GaAs (gallium arsenide); G₀W₀@r2SCAN; Nv*K* (holes, G_0W_0) 2.0; mh* (G0W0, lightest direction) 0.39 m_e; hole mass mh at the G_0W_0 level (max. over directions) 0.39 m_e; assured Nv*K* for holes from single-shot GW 2.0; assured DOS mass md* for holes from G₀W₀ 0.62 m_e
kesterite Ag2ZnGeS4 (I-4); G₀W₀@r2SCAN; Nv*K* (holes, G_0W_0) 1.2; mh* (G0W0, lightest direction) 0.68 m_e; hole mass mh at the G_0W_0 level (max. over directions) 1.14 m_e; assured Nv*K* for holes from single-shot GW 1.2; assured DOS mass md* for holes from G₀W₀ 1.06 m_e
Pb2SeS (R-3m); G₀W₀@r2SCAN; Nv*K* (holes, G_0W_0) 1.7; mh* (G0W0, lightest direction) 0.09 m_e; hole mass mh at the G_0W_0 level (max. over directions) 0.12 m_e; assured Nv*K* for holes from single-shot GW 0.9; assured DOS mass md* for holes from G₀W₀ 0.09 m_e
Li2SnGeS4 (I-42m); G₀W₀@r2SCAN; Nv*K* (holes, G_0W_0) 2.7; mh* (G0W0, lightest direction) 0.49 m_e; hole mass mh at the G_0W_0 level (max. over directions) 1.01 m_e; assured Nv*K* for holes from single-shot GW 2.7; assured DOS mass md* for holes from G₀W₀ 1.45 m_e
SrGa2P2 (R-3m); G₀W₀@r2SCAN; Nv*K* (holes, G_0W_0) 1.3; mh* (G0W0, lightest direction) 0.09 m_e; hole mass mh at the G_0W_0 level (max. over directions) 0.35 m_e; assured Nv*K* for holes from single-shot GW 1.3; assured DOS mass md* for holes from G₀W₀ 0.21 m_e
langasite-type Ba3Ga3TaSi2O14; G₀W₀@r2SCAN; Nv*K* (holes, G_0W_0) 1.9; mh* (G0W0, lightest direction) 1.59 m_e; hole mass mh at the G_0W_0 level (max. over directions) 17.37 m_e; assured Nv*K* for holes from single-shot GW 1.9; assured DOS mass md* for holes from G₀W₀ 5.28 m_e
half-Heusler ZrNiSn; G₀W₀@r2SCAN; Nv*K* (holes, G_0W_0) 5.5; mh* (G0W0, lightest direction) 1.10 m_e; hole mass mh at the G_0W_0 level (max. over directions) 1.10 m_e; assured Nv*K* for holes from single-shot GW 5.5; assured DOS mass md* for holes from G₀W₀ 3.41 m_e
Bi2TiO5 (bismuth titanium oxide) (Cmc2_1); G₀W₀@r2SCAN; Nv*K* (holes, G_0W_0) 1.2; mh* (G0W0, lightest direction) 0.76 m_e; hole mass mh at the G_0W_0 level (max. over directions) 5.42 m_e; assured Nv*K* for holes from single-shot GW 1.2; assured DOS mass md* for holes from G₀W₀ 1.62 m_e
KVO3 (potassium vanadium oxide) (Pbcm); G₀W₀@r2SCAN; Nv*K* (holes, G_0W_0) 2.0; mh* (G0W0, lightest direction) 2.45 m_e; hole mass mh at the G_0W_0 level (max. over directions) 9.27 m_e; assured Nv*K* for holes from single-shot GW 1.0; assured DOS mass md* for holes from G₀W₀ 4.50 m_e
ScIn(BO3)2 (R-3); G₀W₀@r2SCAN; Nv*K* (holes, G_0W_0) 4.2; mh* (G0W0, lightest direction) 1.37 m_e; hole mass mh at the G_0W_0 level (max. over directions) 2.90 m_e; assured Nv*K* for holes from single-shot GW 4.2; assured DOS mass md* for holes from G₀W₀ 4.31 m_e
pre-perovskite PbTiO3; G₀W₀@r2SCAN; Nv*K* (holes, G_0W_0) 1.0; mh* (G0W0, lightest direction) 1.19 m_e; hole mass mh at the G_0W_0 level (max. over directions) 2.17 m_e; assured Nv*K* for holes from single-shot GW 1.0; assured DOS mass md* for holes from G₀W₀ 1.37 m_e
calcite LuBO3 (R-3c); G₀W₀@r2SCAN; Nv*K* (holes, G_0W_0) 5.0; mh* (G0W0, lightest direction) 1.36 m_e; hole mass mh at the G_0W_0 level (max. over directions) 3.86 m_e; assured Nv*K* for holes from single-shot GW 5.0; assured DOS mass md* for holes from G₀W₀ 4.51 m_e